compound  symmetry  system  functional  remark  result
PdNiGe(10-10)  P-62m  d_slab = 21.5 Å  r²SCAN  -  DOS near EF (about ±0.2 eV) 0.317 states/eV per atom
NaCu4SeS3  P3m1  -  r²SCAN  -  ρ 4.816 g/cc; average distance from each atom to its closest neighbor 2.331 angstrom; cell parameter a 3.837 angstrom; lattice parameter c 12.23 angstrom; mean interatomic distance between sulfur and its 4 nearest neighbouring atoms 2.274 angstrom; mean interatomic distance between selenium and its 4 nearest neighbouring atoms 2.347 angstrom
Pd3AuSn2Sb6  R-3  point defect Ag_Pd, site fraction 1/6  r2SCAN+rVV10+SOC  -  DOS near EF (about ±0.4 eV) 0.421 states/eV per atom
La3Ag2Al4  C2/m  -  r²SCAN  -  ΔEf -0.46 eV per atom
Ru2PtAl3(100)  Cmmm  d_slab = 8.4 Å  PET-OMat-S (machine-learned potential)  -  surface energy per unit area 2.07 J/m^2
Ta6AlGe  Pm-3  neutral point defect Al_Ge, 32-atom supercell, elemental reference states  PET-OMat-S (machine-learned potential)  -  defect formation enthalpy ΔHf 0.08 eV
CoSeS  P3m1  freestanding sheet, 2 layers thick  r2SCAN+rVV10  -  DOS near EF (about ±0.2 eV) 0.604 states/eV per atom
Ta4W5(101)  I4/mmm  d_slab = 6.1 Å  PBEsol  -  workfunction 4.17 eV
CrBr2  P42/mnm  (001) surface, 9.4 Å film  PBEsol  -  workfunction 4.69 eV
BiAsSe3  R3m  sheet, 1 layer  vdW-DF-C09  -  ΔEf -0.19 eV per atom
Sn5Ge2Si5  P3m1  Al substituting for Si (site 5 of 5), 1 in 15  PBEsol  -  substitution energy E_sub -0.32 eV
KV2Br5Cl  Cm  -  PBEsol  -  net magnetic moment μ 0.56 μB/atom
Sc2NiIn2Sn4(100)  Cmmm  d_slab = 8.5 Å  N12  -  DOS near EF (about ±0.2 eV) 0.698 states/eV per atom
ZrMo2B4  C2/m  point defect W_Mo, site fraction 1/10  HSE06  -  DOS near EF (about ±0.4 eV) 0.270 states/eV per atom
Mn2TiS4(010)  C2/m  d_slab = 8.2 Å  HSE06  doubtful  workfunction 5.32 eV
Ru2AlP(100)  Cmcm  d_slab = 6.1 Å  r²SCAN  -  surface energy per unit area 2.12 J/m^2
theta-alumina  C2/m  neutral point defect V_O (site 1 of 3), supercell size: 30 atoms, chemical potential limit: O-rich  MACE-MPA-0 (machine-learned potential)  -  defect formation enthalpy ΔHf 7.11 eV
ScZr12Zn3  P4/mmm  -  r²SCAN  -  DOS near EF (about ±0.4 eV) 1.001 states/eV per atom
Sr3Cr2O8(100)  C2  d_slab = 4.3 Å  HSE06  -  theoretical band gap 2.46 eV
TiPdNi2Ge2  P4mm  point defect As_Ge (next to 4 Ni, 4 Pd and 1 Ti), site fraction 1/8  r²SCAN  -  cell parameter a 3.670 angstrom; lattice parameter c 6.198 angstrom; avg. dopant–NN distance (9 neighbors) 2.571 angstrom; relative change in mean atomic volume 0.257 %
Sc4Ag2ZnAl  R-3m  neutral Ag-on-Zn antisite, 32-atom cell  r²SCAN  -  average nearest-neighbor outward relaxation at the defect site 0.027 angstrom; maximum displacement of a host atom from its unrelaxed position 0.029 angstrom
TaNi2Te3  -  point defect Pd_Ni (9-fold site) in a sheet, site fraction 1/12  WC  -  DOS near EF (about ±0.4 eV) 0.603 states/eV per atom
Y2SnC  R-3m  -  r²SCAN  -  theoretical band gap 0.00 eV
Pb4STe3  C2/m  -  HSE06@PBE  -  theoretical direct band gap 1.051 eV
ZrP2O7  Pnnm  (001) surface, 10.9 Å film  LDA  -  E_vac − E_VBM 8.39 eV
CuIr3In8  Pm-3m  -  r²SCAN  -  ρ 10.16 g/cc; average distance from each atom to its closest neighbor 2.743 angstrom; cell parameter a 6.340 angstrom; mean interatomic distance between iridium and its 8 nearest neighbouring atoms 2.746 angstrom; mean interatomic distance between copper and its 8 nearest neighbouring atoms 2.742 angstrom
γ-H4NBr  P4/nmm  -  r2SCAN+D3(BJ)  -  hole effective mass (harmonic mean over directions) 2.599 m_0
Sc2Se3 (scandium(III) selenide)  P21/m  (010) slab, d_slab = 5.7 Å  PBEsol  -  surface energy per unit area 0.84 J/m^2
Pb8S3Se3Te2  Pm  neutral point defect V_Se (site 1 of 3), 32-atom supercell, elemental reference states  LDA  doubtful: it includes the strain energy of another functional's geometry  defect formation enthalpy ΔHf 2.33 eV
NpAsS  P4/nmm  -  r²SCAN  -  ΔEf -1.62 eV per atom
RbTaP2O8  C2/m  point defect F_O (site 2 of 3), site fraction 1/24  r²SCAN  -  net spin magnetisation per cell 1 μ_B; largest local magnetic moment (spin contribution) 0.203 μ_B
Hf2TaSSe5  -  neutral point defect V_Hf (next to 2 S and 4 Se) in a sheet, 27-atom supercell, elemental reference states  SevenNet-0 (machine-learned potential)  -  defect formation enthalpy ΔHf 4.47 eV